Calculated properties

HSE06 + SOC predicts that the interface of In0.125Al0.6875Ga0.1875N with AlN grown on AlN(0001) has a calculated Eg(second layer) of 5.636 eV.